| Compound | Symmetry | Case | Method | Quadrupolar coupling constant C_Q of ¹¹⁵In [MHz] | Voronoi spin population of the atom [electrons] |
|---|---|---|---|---|---|
| bixbyite In2O3 | Ia-3 | Mo on In's site, charge +2, spin 1/2, on the In site with 6 O at a mean 2.19 Å, about C2 symmetry, nucleus: In with 6 O at 2.17 to 2.22 Å, 5.12 Å from the atom with the most spin | r2SCAN on HSE06 geometries | -79.1 | 0.001 |